When a Ta atom (bonded to 6 N at 2.14 to 2.32 Å and 1 Ta at 2.75 Å; 2.3 Å into the electrode from the electrode's outer plane) in a stack of TaN(001)/a-HfO2/TaN(001) stack with 4.8 extra O atoms per nm² is calculated with PBEsol ΔSCF on r2SCAN geometries (remark: atoms' shifts narrowly missed their lab check; one small model of the interface; the stack has a lower, rebuilt form), the difference of the Ta 4f binding energy from that of gaseous TaF5 (the solid's counted from the Fermi level, and the gas's from the vacuum level) is -11.49 eV, the core-level Ta 4f binding-energy shift (relative to the mean line inside the electrode) is -0.10 eV, the initial-state part of the Ta 4f shift (relative to the mean line inside the electrode) is -0.21 eV and the final-state (screening) part of the Ta 4f shift (relative to the mean line inside the electrode) is 0.11 eV.
We ran r2SCAN ΔSCF on a Ta atom (bonded to 1 O at 1.85 Å and 5 N at 2.06 to 2.31 Å; in the electrode's outer plane) in a stack of TaN(001)/a-Al2O3/TaN(001) stack with 4.8 extra O atoms per nm² (remark: atoms' shifts narrowly missed their lab check; one small model of the interface; the stack has a lower, rebuilt form) and found that its difference of the Ta 4f binding energy from that of gaseous TaF5 (the solid's counted from the Fermi level, and the gas's from the vacuum level) is -10.95 eV and its core-level Ta 4f binding-energy shift (relative to the mean line inside the electrode) is 0.79 eV.